First-principles data

Task: estimate the rSCAN result for Hg2Pt2Ga (Immm, orthorhombic).
Answer: mean density of states in a window of roughly ±0.2 eV centred on E_F 0.343 states/eV per atom

Task: estimate the LAK result for hafnium lead carbide MAX phase.
Answer: mean density of states in a window of roughly ±0.2 eV centred on E_F 0.349 states/eV per atom

Q: What does r2SCAN meta-GGA give for Fe3CoPd2 (C2/m)?
A: The mean density of states in a window of roughly ±0.2 eV centred on E_F is 0.762 states/eV per atom, the spin polarisation of the electronic states near the Fermi level is -70.52 %, the VRH shear modulus G is 47.80 GPa, the polycrystalline Young's modulus (Hill) is 131.4 GPa, the highest spin magnetic moment among all atomic sites is 3.266 μ_B and the Poisson's ratio from the Hill-averaged bulk and shear moduli is 0.375.

Task: estimate the DFT (PBEsol) result for TaMoPt4 (Pmmm, orthorhombic).
Answer: mean density of states in a window of roughly ±0.2 eV centred on E_F 0.577 states/eV per atom

Q: What does HSE06 hybrid DFT give for CoNi3Sn2 (P-3m1) (-3.6% biaxial strain in the (0001) plane)?
A: The mean density of states in a window of roughly ±0.2 eV centred on E_F is 0.428 states/eV per atom, the strain-induced change in total energy is 48.26 meV/atom and the mean biaxial stress (tension positive) is -16.52 GPa.

Q: What does DFT-LDA give for Zr3N2 (R-3c, rhombohedral)?
A: The mean density of states in a window of roughly ±0.2 eV centred on E_F is 0.460 states/eV per atom.

Q: What does LDA (VWN) give for A15 Nb3Ge (Pm-3n) (-1.5% biaxial strain in the (111) plane) (remark: doubtful: the cells may differ in a second way, such as a distortion that only some of them made, so their differences needn't come from the stated change)?
A: The mean density of states in a window of roughly ±0.2 eV centred on E_F is 1.306 states/eV per atom.

Task: estimate the r2SCAN meta-GGA result for Mn2Co5Pt (P4mm, tetragonal) (+3% (110) biaxial strain, out-of-plane dimension fixed).
Answer: mean density of states in a window of roughly ±0.2 eV centred on E_F 0.687 states/eV per atom, spin polarisation of the electronic states near the Fermi level -57.66 % and highest spin magnetic moment among all atomic sites 3.775 μ_B

Q: What does DFT (PBEsol) give for Sc5GeTe4 (I4/m) (+4.5% shear strain between [100] and [001])?
A: The mean density of states in a window of roughly ±0.2 eV centred on E_F is 0.614 states/eV per atom, the strain-induced change in total energy is 3.950 meV/atom and the σ_shear is 1.164 GPa.

Task: estimate the HSE06 hybrid DFT result for Ti3Te4 (R-3m, rhombohedral).
Answer: mean density of states in a window of roughly ±0.2 eV centred on E_F 0.562 states/eV per atom

Q: What does WC give for NbNiMo4 (Cmmm, orthorhombic) (cell parameters taken from NbWMo4)?
A: The mean density of states in a window of roughly ±0.2 eV centred on E_F is 1.262 states/eV per atom.

Task: estimate the r2SCAN meta-GGA result for Ba2TiNbO6 (P4/mmm, tetragonal).
Answer: mean density of states in a window of roughly ±0.2 eV centred on E_F 0.231 states/eV per atom

Task: estimate the r2SCAN+rVV10 result for NbTiMoS6 (P3m1, trigonal) ((0001)-plane biaxial strain: -1%) (remark: doubtful: the average over energy may be far from the value at the Fermi level itself, and can even change the other way).
Answer: mean density of states in a window of roughly ±0.2 eV centred on E_F 0.435 states/eV per atom

Q: What does r2SCAN meta-GGA give for Y3C (R-3m, rhombohedral)?
A: The mean density of states in a window of roughly ±0.2 eV centred on E_F is 1.111 states/eV per atom and the mean magnitude of the group velocity on the Fermi surface is 1.769 10⁵ m/s.

Task: estimate the HSE12s+SOC result for Au4Al5 (P-1, triclinic).
Answer: mean density of states in a window of roughly ±0.2 eV centred on E_F 0.228 states/eV per atom

Task: estimate the PBEsol+SOC result for MgIrRuNiC (Pmmm, orthorhombic).
Answer: mean density of states in a window of roughly ±0.2 eV centred on E_F 0.857 states/eV per atom